DFT results

## free-standing (010) slab of polar orthorhombic (Pca21) Hf0.5Zr0.5O2 with 6 cation layers, P ∥ c, alternating Hf/Zr planes, 3 H2O(ads)/27 Å² on each face
r2SCAN+rVV10 results
remark: not checked against measurements; some molecules are loosely bound and turn easily; sensitive to the arrangement of H
mean Bader charge of H2O bound to no cations (at the face with the lower vacuum level): -0.01 e